Computed values

formula	symmetry	case	method	result
Pd₂CuSn intermetallic	No. 139	-1.5% (010) biaxial strain	r²SCAN+SOC	density of states within about 0.2 eV of the Fermi level 0.385 states/eV per atom; mean Fermi velocity 8.086 10⁵ m/s; energy relative to the unstrained cell 2.055 meV/atom; mean in-plane stress, positive in tension -1.417 GPa
cadmium mercury zinc selenide Cd₂HgZnSe₄	No. 8	-1.6% (001) biaxial strain	PBEsol	volume 26.4 Å³/atom